{"formula": "OH adsorbed on bare Au(111)", "case": "coverage 0.86 per nm², intact", "xc": "vdW-DF2", "remark": "the real surface's reconstruction is left out", "shortest bond from adsorbate O to surface Au [Å]": 2.37}